Calculated properties

Q: What does DFT (LDA) give for Au<sub>2</sub>AgInSn<sub>4</sub> intermetallic (space group P2/m) (remark: doubtful: it includes the strain energy of another functional's geometry)?
A: The ΔH<sub>f</sub> is -0.08 eV/atom.

Task: estimate the DFT-PBE result for niobium tungsten oxide (Nb<sub>3</sub>WO<sub>8</sub>) (space group Immm) (remark: doubtful: it includes the strain energy of another functional's geometry).
Answer: ΔH<sub>f</sub> -2.31 eV/atom

Task: estimate the rev-vdW-DF2 result for SnSi<sub>4</sub>C<sub>2</sub>Ge<sub>3</sub> (space group R3m).
Answer: ΔH<sub>f</sub> 0.32 eV/atom

Task: estimate the DFT (LDA) result for CdGa2SnO6 (space group P-6m2).
Answer: ΔH<sub>f</sub> -1.38 eV/atom

Q: What does r2SCAN+rVV10 give for Sn<sub>2</sub>CSi (space group P3m1) (remark: doubtful: it includes the strain energy of another functional's geometry)?
A: The ΔH<sub>f</sub> is 0.56 eV/atom.

Task: estimate the PET-OMat-S (machine-learned potential) result for ordered AlAs<sub>0.5</sub>Sb<sub>0.5</sub> (space group C222).
Answer: ΔH<sub>f</sub> -0.30 eV/atom

Q: What does DFT (LDA) give for NbWS4 (space group P-6m2) (remark: doubtful: it includes the strain energy of another functional's geometry)?
A: The ΔH<sub>f</sub> is -1.12 eV/atom.

Task: estimate the PET-OMat-S (machine-learned potential) result for ordered Zr<sub>0.5</sub>Ti<sub>0.5</sub>As (space group P-6m2) (P-6m2 ordering, 9% unlike pairs).
Answer: ΔH<sub>f</sub> -1.02 eV/atom

Q: What does DFT-PBEsol give for barium strontium zirconium oxide (BaSrZr<sub>2</sub>O<sub>6</sub>) (space group Cmmm)?
A: The ΔH<sub>f</sub> is -3.40 eV/atom.

Task: estimate the DFT-r2SCAN result for Mo7CrN8 (space group Cm) (remark: doubtful: it includes the strain energy of another functional's geometry).
Answer: ΔH<sub>f</sub> -0.50 eV/atom

In experiments on SnO2 (tetragonal, P42/mnm), the formation enthalpy is -577.6 kJ/mol (298.15 K).
Q: What does DFT-PBE give for SnO2 (space group P3221) (remark: doubtful: it includes the strain energy of another functional's geometry)?
A: The ΔH<sub>f</sub> is -1.34 eV/atom.

Q: What does DFT-PBEsol give for TiSiO<sub>4</sub> (space group Pmma)?
A: The ΔH<sub>f</sub> is -2.86 eV/atom.